Calculated properties

Crystal & Case & Method & Remark & Lattice parameter a [Å] & Lattice parameter c [Å] \\
\hline
Mg and Sn co-doped wurtzite GaN (4.17% and 4.17% of cation sites, respectively) & zero stress, one Ga$_{44}$Mg$_{2}$Sn$_{2}$N$_{48}$ special quasirandom structure (SQS) & r²SCAN+rVV10 & not checked against measurements & 3.197 & 5.199 \\